DFT results

| crystal | symmetry | case | functional | remark | ΔHf [eV per atom] |
|---|---|---|---|---|---|
| Ni2TeSe3S3 | No. 157 | 1/1 SL | hybrid DFT (HSE06) | doubtful: it includes the strain energy of another functional's geometry | 0.00 |
| Ca2AgMg | No. 11 | - | r2SCAN+D3(BJ) | - | -0.15 |
| LaCdSi | No. 109 | - | DFT (PBEsol) | - | -0.51 |
| ordered Zr0.5Ti0.5Te2 | No. 12 | - | DFT-LDA | doubtful: it includes the strain energy of another functional's geometry | -0.77 |
| HfNbCS | No. 187 | - | hybrid DFT (HSE06) | doubtful: it includes the strain energy of another functional's geometry | -1.24 |
| ZrSe | No. 63 | - | LAK | doubtful: it includes the strain energy of another functional's geometry | -1.27 |
| Mn2CoIrPt4 | No. 123 | 1/1 SL | DFT (r2SCAN) | doubtful: the cell isn't fully relaxed | -0.38 |
| LaFeC2 | No. 9 | - | DFT (r2SCAN) | doubtful | -0.24 |
| U2SbAsSe2 | No. 115 | 1/1 SL | DFT (PBEsol) | - | -0.82 |
| Cs2MnCdBr6 | No. 164 | 1/1 SL | hybrid DFT (HSE06) | - | -1.57 |
| FeCoZnSi | Pmma | 2 + 2 superlattice | MS1 | doubtful: it includes the strain energy of another functional's geometry | -0.22 |
| CsAuS2 | P4/mbm | - | r2SCAN+D4 | doubtful: it includes the strain energy of another functional's geometry | -0.74 |